DFT results

When fluorine replacing carbon paired with vanadium replacing silicon in 4H-carborundum [P6_3mc, hexagonal] (4H polytype, charge +1, spin 3/2, on the hexagonal site of C and the quasi-cubic site of Si, about C1 symmetry, nucleus: V with 3 C at 2.00 to 2.04 Å and 1 F at 2.05 Å, part of the defect and with the most spin) is calculated with PBEsol on HSE06 geometries (remark: transition-metal guests' couplings missed their lab check; this charge is never the stable one; a state with opposed spins is lower; the ground state is unsure; the orbital term is left out, and may be large), the isotropic ⁵¹V hyperfine coupling a is -34.5 MHz and the axial ⁵¹V hyperfine coupling b (A∥ = a + 2b) is 16.5 MHz.